DFT results

r²SCAN + SOC predicts that cubic SrPtGe in P2_13 (relaxed using the r2SCAN functional) has a product ρλ of resistivity and mean free path (constant mean free path) of 42.6 ×10⁻¹⁶ Ω m².
DFT-HSE06 predicts that a titanium interstitial defect in monoclinic hafnium dioxide (most stable configuration on the diffusion path) (remark: not checked against measurements) has a relaxation volume (charge +2, Fermi level at the valence band top) of 6.9 Å³ and a relaxation volume (charge +2, Fermi level at the conduction band bottom) of 7.0 Å³.
DFT-r2SCAN gives Ni-site Mo at the [1-10] symmetric tilt Σ3 (112) grain boundary in CsCl-type NiAl (substituted for Ni where the boundary is most open, one solute atom per 0.80 nm² of grain boundary) (remark: not checked against measurements) a segregation energy from a substitutional site in bulk NiAl (negative if bound) of -0.44 eV.
DFT-r2SCAN gives an In atom (with a share of the trapped electrons; neighbours O at 2.15, 2.23, 2.24, 2.36 and 2.36 Å; nearest metal In at 2.85 Å; 3.03 Å from the defect) at interstitial H (charge -1; as a hydroxyl; nearest metals In at 2.2 Å, In at 2.4 Å, In at 2.5 Å, In at 3.0 Å and In at 3.4 Å) in amorphous In2O3 (remark: such values missed their lab check, which had only other elements; a learned potential made the glass; it may ionize in a larger cell; metals trap two of the electrons, and in HSE06 such forms are almost never as stable as charge +1) a quadrupole coupling C_Q of ¹¹⁵In of -63 MHz and a field-gradient asymmetry η of 0.84.
r²SCAN+rVV10 predicts that Bi on B's site in free-standing monolayer h-BN has a most stable charge with Fermi level in mid gap of 0.00 e.
LAK predicts that tetragonal Ti2Cd in I4/mmm (relaxed using the r2SCAN functional) has a ballistic conductance per area (across the (001) plane) of 0.232 ×10¹⁵ S/m², a ballistic conductance per area (across the (100) plane) of 0.365 ×10¹⁵ S/m², a ballistic conductance per area (across the (110) plane) of 0.392 ×10¹⁵ S/m², a ballistic conductance per area (across the (101) plane) of 0.364 ×10¹⁵ S/m² and a ballistic conductance per area (across the (111) plane) of 0.392 ×10¹⁵ S/m².
rev-vdW-DF2//r²SCAN+rVV10 predicts that Si(100)-(2×1) with one H on each dimer atom and adsorbed HCHO (molecular adsorbate, areal density 0.85 nm⁻²) (remark: not checked against measurements; at best metastable, as a reacted form is lower in r2SCAN+rVV10) has an adsorption energy (negative if bound) of -0.23 eV.
r²SCAN+rVV10 predicts that ZnEt2 adsorbed on bare Mo(110) (coverage 0.89 per nm², reacted: split into ZnC2H5 (on Mo) and C2H5 (on Mo), 1 Zn-C bond opened) (remark: this method missed its lab check; other products may be lower) has a reactive adsorption energy from the gas (negative if exothermic) of -2.92 eV.
ωB97M-V//r²SCAN+rVV10 predicts that the reaction Al(acac)2* + F* + Sn(acac)2(g) → Al(acac)3* + SnF(acac)(g) at a top Al atom (originally bonded to 3 O and 3 F) on fluorinated α-Al2O3(0001), with 15.3 F per nm² (1.37 nm² cell) (remark: not checked against measurements; a state may be metastable) has a reaction energy of the ligand's uptake of 0.46 eV.
PBE0-D3(BJ)//ωB97X-D3(BJ) predicts that the gas-phase DEA pathway from SnF2(NH2) to the fragment anion NH2⁻ and its neutral counterpart SnF2 (remark: not checked against measurements) has a thermochemical threshold energy at 0 K of 0.54 eV.
harmonic transition-state theory on rev-vdW-DF2 gives the dissociation of BH2OC(CF3)(CHC(CF3)(O))* into hfac* and BH2* on the Rh(111) surface (hfac: hexafluoroacetylacetonate) (remark: this method missed its lab check on barriers; a bond is so stretched that an adsorbate may be little more than its pieces; the barrier may be far too high, as the path may not begin at the reactant's lowest pose) a log10 of the forward rate constant in s⁻¹ (200 °C) of 5.2, a log10 of the forward rate constant in s⁻¹ (300 °C) of 6.5 and a log10 of the forward rate constant in s⁻¹ (400 °C) of 7.5.
r²SCAN+rVV10 predicts that SiH2I2 adsorbed on the hydroxylated monoclinic ZrO2 (-111) surface (4.5 bridging OH/nm²) (coverage 0.75 per nm², reacted: split into SiH2 (on O and Zr), I (on Zr) and I (unbound), 2 I-Si bonds opened) (remark: not checked against measurements; other products may be lower) has a reactive adsorption energy from the gas (negative if exothermic) of -2.64 eV.